DFT results

Q: What does rigid-ion Morse (force field) give for MgZnGe$_2$O$_6$ (Cm, No. 8) (remark: doubtful: the cell and its end members may not have kept one structure)?
A: The alloy formation enthalpy from the Cm parent compounds MgGeO$_3$ and ZnGeO$_3$ is 6.714 meV/atom.

Q: What does rev-vdW-DF2 give for NiPO3 (C2/m) (remark: not the ground state)?
A: The cell length a is 4.907 Å, the unit cell dimension b is 8.412 Å, the lattice constant c is 5.416 Å, the density ρ is 4.304 g/cm³, the mean nearest-neighbor separation is 1.674 Å and the lattice parameter β (conventional cell) is 108.1 °.

Task: estimate the DFT (PBE) result for the (010) PtPdSi$_2$ surface (Pmc2$_1$, No. 26) (film 6.1 angstroms in thickness).
Answer: density of states within about 0.2 eV of the Fermi energy 0.497 states/eV per atom

Task: estimate the r2SCAN+rVV10 result for the (010) VWSi$_4$ surface (Cmmm, No. 65) (film 3.9 angstroms in thickness).
Answer: density of states within about 0.2 eV of the Fermi energy 1.119 states/eV per atom

Q: What does LAK give for a (110)-oriented surface of aluminum orthotantalate (AlTaO$_4$) (I4$_1$md, No. 109) (film 9.2 angstroms in thickness)?
A: The valence band maximum below the vacuum level is 8.37 eV.

Q: What does DFT-LDA give for NaScBi$_2$Sb$_2$ (Amm2, No. 38)?
A: The density of states within about 0.4 eV of the Fermi energy is 0.418 states/eV per atom.

As measured, CdSe (wurtzite, P63mc) has an ionisation energy of 6.5 eV.
Q: What does DFT-LDA give for the (11-20) surface of wurtzite CdSe (P63mc) (4.3 Å film)?
A: The valence band maximum below the vacuum level is 6.09 eV.

Q: What does r2SCAN meta-GGA give for a neutral As vacancy in LiBeAs (P4/nmm) (48-atom cell)?
A: The maximum local spin moment is 0.025 μ_B.

Q: What does r2SCAN+rVV10 give for the (11-20) PtNiSi surface (P3m1, No. 156) (film 5.8 angstroms in thickness) (remark: doubtful: it includes the strain energy of another functional's geometry)?
A: The surface energy is 2.13 J m-2.

Q: What does DFT-LDA give for GeSc$_2$TiO$_6$ (R3, No. 146)?
A: The atomic volume is 11.4 A^3/atom.

In the lab, bulk GaAs (zincblende, F-43m) shows a band gap of 1.43 eV.
Q: What does HSE06@PBE give for the (110) zinc-blende gallium monoarsenide surface (F-43m, No. 216) (film 6.1 angstroms in thickness)?
A: The computed bandgap is 0.90 eV.

Task: estimate the DFT (PBE) result for Ti4CN3 (Pm-3m).
Answer: density of states within about 0.4 eV of the Fermi energy 0.375 states/eV per atom

Task: estimate the PET-OMat-S (machine-learned potential) result for Pt$_6$LiPd$_3$ (Pm, No. 6).
Answer: bulk modulus B 190 GPa

Q: What does PET-MAD-S 1.6+D3(BJ) (machine-learned potential) give for a sheet of MoSSe (Pm, No. 6) (1L nanosheet)?
A: The cleavage energy E$_{cl}$ is 0.48 J m-2.

Task: estimate the DFT (PBE) result for P substituting for Si (next to 3 C) in Si5C4Ge (Cm) (1 in 15).
Answer: cell length a 5.529 Å, unit cell dimension b 17.01 Å, lattice constant c 3.088 Å, ⟨d$_{NN}$⟩ (dopant site, 3-fold coordination) 1.826 Å and ΔV$_{atom}$/V$_{atom}$ -0.471 %

Experiment gives In2O3 (Ia-3) an electron affinity of 4.45 eV.
Task: estimate the DFT (PBEsol) result for the (0001) rhombohedral diindium trioxide surface (film 7.3 angstroms in thickness).
Answer: CBM depth below vacuum 5.17 eV

Task: estimate the DFT (PBE) result for Bi substituting for Ge (site 2 of 2) in Ge5SiN8 (I-4) (20% Bi).
Answer: cell length a 7.027 Å, lattice constant c 7.134 Å, ⟨d$_{NN}$⟩ (dopant site, 4-fold coordination) 2.127 Å and ΔV$_{atom}$/V$_{atom}$ 10.37 %

Q: What does DFT (PBE) give for substitutional vanadium on the Hf site in a sheet of HfSTe (doped with 25% vanadium, biaxially strained in-plane by +2%) (remark: doubtful)?
A: The E$_{vac}$ − E$_F$ is 5.21 eV.

Task: estimate the DFT (PBEsol) result for CsRbAgSbCl$_6$ (F-43m, No. 216).
Answer: bulk modulus B 31 GPa

Q: What does r2SCAN meta-GGA give for PbSn2SSe2 (P3m1)?
A: The cell length a is 4.246 Å and the lattice constant c is 10.40 Å.

Q: What does PBE0 give for the (100) In$_3$P$_2$As surface (Imm2, No. 44) (film 4.2 angstroms in thickness)?
A: The valence band maximum below the vacuum level is 6.08 eV.

Task: estimate the DFT (PBE) result for the (010) CoFe surface (Cmmm, No. 65) (film 6.1 angstroms in thickness).
Answer: surface energy 2.24 J m-2

Task: estimate the MACE-MPA-0 (machine-learned potential) result for Ca$_6$Ge$_2$SO (C2/m, No. 12).
Answer: elastic Debye temperature θ$_D$ 305.9 K

Task: estimate the DFT (PBE) result for the (11-20) surface of GaScN2 (R3m) (6.6 Å film) (remark: doubtful: it includes the strain energy of another functional's geometry).
Answer: surface energy 1.33 J m-2

Measurements on GeO2 (rutile, P42/mnm) find a density of 6.28 g/cm³ (298 K).
Task: estimate the DFT (PBE) result for pyrite-type germanium(IV) oxide.
Answer: cell length a 4.766 Å, density ρ 6.418 g/cm³, mean nearest-neighbor separation 1.948 Å and minimum nearest-neighbour distance 1.948 Å

Q: What does HSEsol give for the (0001) ilmenite-type magnesium titanium trioxide surface (film 18.7 angstroms in thickness)?
A: The valence band maximum below the vacuum level is 5.19 eV.

Q: What does r2SCAN meta-GGA give for a (0001) film of Fe$_3$Co$_2$ (~8 Å thick ({111} of the parent cubic lattice), outermost Co replaced by Mn)?
A: The net spin moment is 2.92 μB per atom.

In the lab, Pt2Si (I4/mmm) shows a work function of 5.6 eV.
Q: What does WC give for the (100) tetragonal diplatinum silicide surface (film 9.9 angstroms in thickness)?
A: The E$_{vac}$ − E$_F$ is 5.23 eV.

Task: estimate the DFT (PBEsol) result for a neutral V$_{\mathrm{Se}}$ center (next to 1 Cd and 3 Zn) in Cd$_4$Zn$_2$S$_3$Se$_3$ (P3m1, No. 156) (36-atom supercell, referenced to the pure elements).
Answer: formation enthalpy 3.18 eV

Q: What does DFT (PBEsol) give for a P$_{\mathrm{Se}}$ center in Mg$_2$Zn$_2$S$_3$Se (P3m1, No. 156) (site fraction 1/4)?
A: The cell length a is 3.913 Å, the lattice constant c is 12.95 Å, the ⟨d$_{NN}$⟩ (dopant site, 4-fold coordination) is 2.322 Å and the ΔV$_{atom}$/V$_{atom}$ is -0.904 %.

Task: estimate the r2SCAN meta-GGA result for a neutral B$_{\mathrm{i}}$ center in Ti$_3$PtSi$_4$ (Pm, No. 6) (32-atom supercell, referenced to the pure elements) (remark: doubtful: it includes the strain energy of another functional's geometry).
Answer: formation enthalpy 0.67 eV

Task: estimate the optB86b-vdW result for the (11-20) CaBe$_2$As$_2$ surface (P-3m1, No. 164) (film 7.6 angstroms in thickness).
Answer: CBM depth below vacuum 2.91 eV